When AlCl₃* ⟶ AlCl₂* + Cl* on a 8.6 nm⁻² Cl-precovered, Al-terminated Al₃Ta(110) surface (surface cell area 1.4 nm²) is calculated with optB88-vdW//rev-vdW-DF2 (remark: the same calculation in rev-vdW-DF2 missed its lab check on clean surfaces' barriers; the layer has a lower arrangement that the search missed; the barrier may be far too high, as the path may not begin at the reactant's lowest pose; the surface itself rearranges; may include a further rebuilding of the surface; no saddle, and the path may rise further), the maximum energy along the proposed reaction path, relative to the gas-phase reactant is 1.22 eV.

We ran rev-vdW-DF2 on the reaction Ir(C2H4)2(acac)* → Ir(C2H4)2* + acac* on Ir(211) precovered with 4.4 Al per nm² (1.82 nm² cell, acac: acetylacetonate) (remark: this method missed its lab check on clean surfaces' barriers; the barrier may be far too high, as the path may not begin at the reactant's lowest pose; no saddle was found on the path) and found that its maximum energy along the proposed reaction path, relative to the gas-phase reactant is -3.08 eV.

When AlCl₃* → AlCl₂* + Cl* on Co-precovered Al/Co-terminated CoAl(110) (17.6 Co/nm²) (surface cell area 0.91 nm²) is calculated with RPBE//rev-vdW-DF2 (remark: may include the slab's own magnetism; no saddle was found on the path; further bonds break past the saddle), the maximum energy along the proposed reaction path, relative to the gas-phase reactant is -0.67 eV.

We ran r2SCAN+rVV10//rev-vdW-DF2 on the reaction Si2H6* → 2 SiH3* on Si-terminated TaSi2(10-12) precovered with 6.5 I per nm² (1.53 nm² cell) (remark: the same calculation in rev-vdW-DF2 missed its lab check on clean surfaces' barriers; the surface itself rearranges; the layer rearranges into a higher form than its reference, and a lower one may exist; the search may have missed a lower arrangement of the layer; any barrier to entering the layer is left out; no saddle, and the path may rise further) and found that its maximum energy along the proposed reaction path, relative to the gas-phase reactant is 1.27 eV.